Computed values

Calculations on hexagonal NiZrAs (No. 194) with r2SCAN yield an imaginary part of the interband dielectric function at 0.5 eV of 23, an imaginary part of the interband dielectric function at 0.75 eV of 13, an imaginary part of the interband dielectric function at 1 eV of 16, an imaginary part of the interband dielectric function at 1.25 eV of 22, an imaginary part of the interband dielectric function at 1.5 eV of 18 and an imaginary part of the interband dielectric function at 2 eV of 16.